| Crystal | Space group | System | Theory | Remark | Resonance frequency for phonon scattering [THz] |
|---|---|---|---|---|---|
| 4H-SiC | P63mc | Co on C's site, 4H polytype, quasi-cubic (k) C site, charge +1, Co relaxed off the site, like an interstitial beside a vacancy | PBEsol (partly with r2SCAN force constants) + T-matrix | not checked against measurements; the defect's scattering is probably a little low; a weak resonance can come from the cell's size; from a small supercell, whose images affect the defect strongly; rough, as a distortion around the defect is nearly unstable | 2.6 |